{"compound": "Li2NiHfS4", "space_group": "P2/m", "method": "PET-OMat-S (machine-learned potential)", "E_form [eV per atom]": -1.14}